At the hybrid DFT (HSE06) level, the Ge_Al-Va_Al associate in α-alumina (R-3c, no. 167) (charge -1, spin 1/2, about C1 symmetry, nucleus: Ge with 6 O at 1.84 to 1.95 Å, part of the defect, 5.46 Å from the atom with the most spin) (remark: the isotropic part lacks core polarization) shows a smallest-magnitude principal value of the ⁷³Ge hyperfine tensor of 0.10 MHz, a ⁷³Ge principal hyperfine coupling constant of intermediate magnitude of 0.15 MHz and a principal component of A(⁷³Ge) with the largest absolute value of 0.15 MHz.